Calculated properties

Compound; Space group; System; Functional; Result; lab value
ScHf2NiCu2Al3; #38; (010) slab, 16.7 Å thick; r²SCAN; surface formation energy 2.26 J/m²; -
β-Ga2O3; #12; -; HSE; "computed largest energy gap near the Fermi level 4.200 eV; computed occupied-unoccupied gap 4.200 eV"; band gap 4.9 eV (bulk)
Ga3Al5P5As3; Cm; neutral P vacancy (site 4 of 5), 32-atom cell, from the pure elements; GGA-PBEsol; defect formation enthalpy ΔHf 3.88 eV; -
Sn2Ge3C; #156; (11-20) slab, 7.9 Å thick; GGA-PBEsol; surface formation energy 0.73 J/m²; -
CaPS3; #148; neutral Ca self-interstitial, periodic cell with 40 atoms; r2SCAN+D3(BJ); maximum host-atom displacement 0.378 angstrom; -
CaAg2Zn2; #139; -; PET-MAD-S 1.6 (machine-learned potential); lowest zone-center optical phonon frequency (negative if imaginary) 43.84 cm⁻¹; -
Y2CuAl7; #99; neutral missing Al atom (site 2 of 5), periodic cell with 30 atoms; GGA-PBEsol; density of states within about 0.4 eV of the Fermi energy 0.332 states/eV per atom; -
Ti3Co4Zn; C2/m; -; r²SCAN; "density of states within about 0.4 eV of the Fermi energy 0.412 states/eV per atom; spin polarisation of the electronic states near the Fermi level 58.25 %; maximum site-projected spin moment 1.135 μ_B"; -